Calculated properties

Calculations on MnTe2 in P-3m1 with DFT-LDA (remark: doubtful) yield a lowest q = 0 optical phonon frequency ν_opt (minus sign if imaginary) of 113.9 cm-1.